At the MACE-MPA-0 (machine-learned potential) level, Fe<sub>5</sub>Ni in R-3m (remark: without LO-TO splitting) shows a highest Γ-point phonon frequency of 232 cm^-1.
According to PET-OMAD-S (machine-learned potential), Ti<sub>2</sub>Mo<sub>2</sub>CN in I-4m2 (remark: without LO-TO splitting) has a highest Γ-point phonon frequency of 761 cm^-1.
At the DFT (PBEsol) level, TaSiC2 in P63mc (remark: without LO-TO splitting) shows a highest Γ-point phonon frequency of 731 cm^-1.
According to DFT (PBEsol), NbWMoSi6 in Fmm2 (remark: without LO-TO splitting) has a highest Γ-point phonon frequency of 413 cm^-1.
According to PET-MAD-S 1.6 (machine-learned potential), Zn<sub>2</sub>Al<sub>3</sub> in Immm (remark: without LO-TO splitting) has a highest Γ-point phonon frequency of 293 cm^-1.
According to Stillinger-Weber (force field), ordered ZnSe<sub>0.5</sub>Te<sub>0.5</sub> in P3m1 (remark: without LO-TO splitting) has a highest Γ-point phonon frequency of 314 cm^-1.
According to PET-OMat-S (machine-learned potential), GeSi<sub>2</sub>C<sub>2</sub>Sn in P3m1 (remark: without LO-TO splitting) has a highest Γ-point phonon frequency of 764 cm^-1.
According to PET-OMat-S (machine-learned potential), HfTi2Fe in P4/mmm (remark: without LO-TO splitting) has a highest Γ-point phonon frequency of 284 cm^-1.
At the SevenNet-l3i5 (machine-learned potential) level, ordered Ta<sub>0.5</sub>Nb<sub>0.5</sub>N in Imm2 (remark: without LO-TO splitting) shows a highest Γ-point phonon frequency of 583 cm^-1.
At the PET-MAD-S 1.6 (machine-learned potential) level, Ta<sub>5</sub>VC<sub>6</sub> in C2/m (remark: without LO-TO splitting) shows a highest Γ-point phonon frequency of 684 cm^-1.
At the MACE-MPA-0 (machine-learned potential) level, Ga<sub>4</sub>AlAs<sub>4</sub>Sb in Cm (remark: without LO-TO splitting) shows a highest Γ-point phonon frequency of 329 cm^-1.
According to PET-OMat-S+D3(BJ) (machine-learned potential), Sn3S2Se4 in Cm (remark: without LO-TO splitting) has a highest Γ-point phonon frequency of 295 cm^-1.